Simulation summary

- Gd4Pb6Rh7 (space group Im-3m): DFT-r2SCAN volume 20.9 Å³/atom
- Fe2Na3O6Pd (space group C2/m): r2SCAN+U calculated band gap 1.36 eV
- BaO4W (space group P6_222): DFT-r2SCAN density 4.63 g/cm³, energy above competing phases 72 meV/atom, cohesive energy 6.36 eV/atom [experiment: BaO4W (tetragonal, I41/a): density = 6.4 g/cm³]
- Mn2TlSbTe (space group I41md): DFT-r2SCAN volume 30.4 Å³/atom